Calculated properties

[TASK on r2SCAN geometries] beta-Ga2O3 (C2/m) containing 3.2×10²¹ sulfur atoms per cubic centimeter in place of 5.56% of its oxygen atoms, periodic array of neutral dopants, site beside 3 Ga (1 of them tetrahedral), at the undoped r2SCAN lattice, no spin-orbit coupling (remark: not checked against measurements; the valence band edge is ill-defined): theoretical mean energy of the S p level in the gap (above the valence band edge) = 0.49 eV, theoretical bottom of the S p level in the gap (above the valence band edge) = 0.11 eV, theoretical top of the S p level in the gap (above the valence band edge) = 0.76 eV, filling of the S p level in the gap = 100 %, share on S of the S p level in the gap = 33 %
[TASK on r2SCAN geometries] S-substituted SnO2 (P42/mnm, O-site dopant fraction x = 2.08%, N_S = 1.1×10²¹ cm⁻³), periodic array of neutral dopants, at the undoped r2SCAN lattice, site symmetry m, no spin-orbit coupling (remark: not checked against measurements; another form is close in energy, and other methods may prefer it; the valence band edge is ill-defined): theoretical mean energy of the S p level in the gap (above the valence band edge) = 0.36 eV, theoretical bottom of the S p level in the gap (above the valence band edge) = 0.33 eV, theoretical top of the S p level in the gap (above the valence band edge) = 0.39 eV, filling of the S p level in the gap = 100 %, share on S of the S p level in the gap = 46 %